Calculated properties

* Si4GeSn3 in Pmm2, +0.8% biaxial strain in the (010) plane: r²SCAN+SOC V/N 25.8 Å3/atom
* GaAl3P4 in Amm2: DFT (r2SCAN) static dielectric constant 9.8
* NaLiRaSnSe4 in I-4, +1.2% uniaxial strain along [001]: DFT (r2SCAN) static dielectric constant 9.6
* Ge2BiSbSe5 in Cm: PET-MAD-S 1.6 (machine-learned potential) V/N 27.5 Å3/atom